Computed values

Crystal; Symmetry; System; Method; Remark; Result
AgAlO2; P63/mmc; electrons; r2SCAN with spin–orbit coupling; -; Seebeck coefficient α for a doping density of 1e+21/cm³ at 600 K -50 μV K⁻¹
AsBa2GaSn; P21/m; conduction-band electrons; r2SCAN with spin–orbit coupling; The undoped crystal's own electrons and holes change the coefficient by 10 μV/K or more up to 10¹⁹ per cm³ at 300 K, up to 10²⁰ at 600 K and up to 10²⁰ at 900 K, and the second set's often at heavier doping and lower temperature too. Those values, of which some even have their sign reversed, hang on the gap, and on giving electrons and holes the same relaxation time. r2SCAN usually makes a gap too narrow. HSE06 gives these bands a gap of 0.22 eV; Seebeck coefficient α for a doping density of 1e+19/cm³ at 600 K 6 μV K⁻¹
CaBi2O5; Cmcm; holes; HSE06 with spin–orbit coupling; -; "Seebeck coefficient α for a doping density of 1e+18/cm³ at 600 K -3 μV K⁻¹; Seebeck coefficient α for a doping density of 1e+19/cm³ at 600 K -3 μV K⁻¹; Seebeck coefficient α for a doping density of 1e+20/cm³ at 600 K -3 μV K⁻¹; Seebeck coefficient α for a doping density of 1e+21/cm³ at 600 K -6 μV K⁻¹"
O2Sr; I4/mmm; conduction-band electrons; HSE06 with spin–orbit coupling; -; "Seebeck coefficient α for a doping density of 1e+18/cm³ at 600 K -535 μV K⁻¹; Seebeck coefficient α for a doping density of 1e+19/cm³ at 600 K -338 μV K⁻¹; Seebeck coefficient α for a doping density of 1e+20/cm³ at 600 K -156 μV K⁻¹; Seebeck coefficient α for a doping density of 1e+21/cm³ at 600 K -52 μV K⁻¹"
AuBa2O6Y; Fm-3m; holes; HSE06 with spin–orbit coupling; -; "Seebeck coefficient α for a doping density of 1e+18/cm³ at 600 K 823 μV K⁻¹; Seebeck coefficient α for a doping density of 1e+19/cm³ at 600 K 624 μV K⁻¹; Seebeck coefficient α for a doping density of 1e+20/cm³ at 600 K 427 μV K⁻¹; Seebeck coefficient α for a doping density of 1e+21/cm³ at 600 K 234 μV K⁻¹"
Ca2GaGeP; P21/m; electrons; r2SCAN with spin–orbit coupling; The undoped crystal's own electrons and holes change the coefficient by 10 μV/K or more up to 10¹⁹ per cm³ at 300 K, up to 10²⁰ at 600 K and up to 10²⁰ at 900 K, and the second set's often at heavier doping and lower temperature too. Those values, of which some even have their sign reversed, hang on the gap, and on giving electrons and holes the same relaxation time. r2SCAN usually makes a gap too narrow. HSE06 gives these bands a gap of 0.34 eV; Seebeck coefficient α for a doping density of 1e+19/cm³ at 600 K -4 μV K⁻¹
TlHg5Cl11; C2/m; holes; HSE06 with spin–orbit coupling; -; Seebeck coefficient α for a doping density of 1e+21/cm³ at 600 K 67 μV K⁻¹
O7Pb3Ti2; I4/mmm; conduction-band electrons; HSE06 with spin–orbit coupling; -; "Seebeck coefficient α for a doping density of 1e+18/cm³ at 600 K -635 μV K⁻¹; Seebeck coefficient α for a doping density of 1e+19/cm³ at 600 K -436 μV K⁻¹; Seebeck coefficient α for a doping density of 1e+20/cm³ at 600 K -241 μV K⁻¹; Seebeck coefficient α for a doping density of 1e+21/cm³ at 600 K -90 μV K⁻¹"
ZrAs2; Pnma; holes; r2SCAN with spin–orbit coupling; The undoped crystal's own electrons and holes change the coefficient by 10 μV/K or more up to 10²⁰ per cm³ at 300 K, up to 10²¹ at 600 K and up to 10²¹ at 900 K, and the second set's often at heavier doping and lower temperature too. Those values, of which some even have their sign reversed, hang on the overlap, and on giving electrons and holes the same relaxation time. r2SCAN can close a real gap. HSE06 gives these bands no gap; "Seebeck coefficient α for a doping density of 1e+19/cm³ at 600 K -13 μV K⁻¹; Seebeck coefficient α for a doping density of 1e+20/cm³ at 600 K -9 μV K⁻¹"
alpha-MgNa2Pb; -; conduction-band electrons; HSE06 with spin–orbit coupling; -; Seebeck coefficient α for a doping density of 1e+19/cm³ at 600 K -9 μV K⁻¹
4H-CSi; -; holes; r2SCAN with spin–orbit coupling; -; "Seebeck coefficient α for a doping density of 1e+20/cm³ at 600 K 302 μV K⁻¹; Seebeck coefficient α for a doping density of 1e+21/cm³ at 600 K 122 μV K⁻¹"
Sb4SiTe7; P-3m1; conduction-band electrons; HSE06 with spin–orbit coupling; -; "Seebeck coefficient α for a doping density of 1e+18/cm³ at 600 K 31 μV K⁻¹; Seebeck coefficient α for a doping density of 1e+20/cm³ at 600 K -126 μV K⁻¹"